First-principles data

Within r2SCAN+rVV10 with HSE06 band edges, the point defect Mg_i in trigonal Bi2Mg2Ba [P-3m1] (in the growth that favours it most) (remark: further charges may be stable) is found to have a formation energy with Fermi level at valence band top (charge +2) of -0.38 eV, a formation energy with Fermi level at valence band top (charge +1) of 0.32 eV and a formation energy with Fermi level at valence band top (charge 0) of 1.28 eV.
A random solid solution of (Ni0.125Mg0.875)2GeO4 [Fd-3m] was studied in r2SCAN+U, where its mixing energy equals -2.8 meV/atom, its interaction parameter equals -0.089 eV per shared site, its density equals 4.59 g/cm³ and its volume above Vegard's law equals 0.0 %.
The point defect F_O in tetragonal TiSr2O3F2 [P4/nmm] (site 4f at 0.75 0.25 0.29) was studied in r2SCAN with HSE06 band edges (remark: further charges may be stable), where its zero phonon line (hole capture at charge 0) equals 3.26 eV, its relaxation energy (hole capture at charge 0) equals 0.96 eV, its mean phonon energy (hole capture at charge 0) equals 76 meV, its lower bound on the Huang Rhys factor (hole capture at charge 0) equals 12.6, its classical barrier to nonradiative capture (hole capture at charge 0) equals 1.37 eV and its emission peak if radiative (hole capture at charge 0) equals 2.30 eV.
Within DFT-r2SCAN, tetragonal V3B2(1 0 0) surface [P4/mbm] (terminated by half a plane of V, with B beneath) is found to have a surface energy of 4.13 J/m².
The (10-11) surface of RbYTe2 [P63/mmc] (ending in half a plane of Y over Rb) was studied in r2SCAN+rVV10, where its surface energy equals 0.62 J/m².
Within DFT-r2SCAN, B and W on each other's sites in hP12-WB2 [P63/mmc] (charge: 0) (remark: ends as another defect, in which an exchanged atom lies far from the site that it was given) is found to have an energy to exchange two nearby atoms of 5.62 eV.
Within DFT-HSE06, the point defect Zr_La in monoclinic NbLaBa2O6 [C2/m] is found to have a transition level above valence band (+2/+1) of 0.57 eV and a transition level below conduction band (+2/+1) of 4.01 eV.
Within DFT-r2SCAN, hexagonal InCuNd(11-21) surface [P-62m] (terminated by half a plane of CuIn, with 2 Cu beneath) is found to have a work function of 3.57 eV.
Within DFT-HSE06, monoclinic CdCu2GeSeS3(1 1 -2) surface [Cm] (Se-terminated, with Ge beneath, from the bulk band edges) is found to have an ionization energy of 5.68 eV.
Within r2SCAN+U, monoclinic WP3O9(1 0 -1) surface [Cc] (O-terminated, with O, O and W beneath, from the bulk band edges) is found to have an ionization energy of 7.99 eV.
eitelite Na2MgC2O6(01-15) surface (O-terminated, with O and O beneath, from the bulk band edges) was studied in DFT-HSE06, where its electron affinity equals 0.77 eV.
Within r2SCAN+U, VO2 [Pca21] is found to have a nearest neighbours (V–O) of 1.77 Å.
tetragonal RuSrO4(1 0 1) surface [I4_1/a] (Sr-terminated, with O beneath) was studied in DFT-r2SCAN, where its moment within spheres of topmost atoms (Ru) equals 0.78 μB.
Interstitial H in C [Fd-3m] was studied in r2SCAN with HSE06 band edges, where its emission width at 300 K (electron capture at charge +1) equals 1.12 eV.
The point defect F_O in orthorhombic zinc tantalate (site 8d at 0.22 0.46 0.57, in the growth that favours it most) was studied in r2SCAN with HSE06 band edges, where its formation energy with Fermi level at valence band top (charge +1) equals -3.35 eV and its formation energy with Fermi level at valence band top (charge 0) equals 1.28 eV.
Migration of the chromium interstitial in hafnia (polar orthorhombic, q=0, unpaired electrons: 2) was studied in DFT-r2SCAN (remark: If the spin changes on the way, to 4 unpaired electrons, the barrier in r2SCAN could be as low as 1.75 eV; If the spin changes on the way, to 4 unpaired electrons, the barrier in HSE06 could be as low as 1.60 eV; this method missed its lab check), where its migration barrier (along [0 0 1]) equals 2.30 eV.